formula, system, theory, remark, energy of the proposed path's top relative to the gas-phase reactant [eV]
N2O* → NO* + N* on Mo(110) precovered with 4.5 N(CH3)2/nm², slab area 1.12 × 10⁻¹⁴ cm² per cell, r²SCAN+rVV10//rev-vdW-DF2, "the same calculation in rev-vdW-DF2 missed its lab check on clean surfaces' barriers; the layer rearranges into a higher form than its reference, and a lower one may exist; any barrier to entering the layer is left out; no saddle, as the path falls straight to the products", -2.17